B on Si's site next to interstitial C in diamond cubic Si (Fd-3m) (charge 0, spin 1/2, about C2v symmetry, nucleus: B with 1 C at 1.47 Å and 2 Si at 2.04 Å, part of the defect, 1.47 Å from the atom with the most spin) was studied in r2SCAN on HSE06 geometries, where its quadrupole coupling eQVzz/h of ¹¹B equals 4.79 MHz and its net spin on the atom (in its Voronoi cell) equals -0.003 electrons.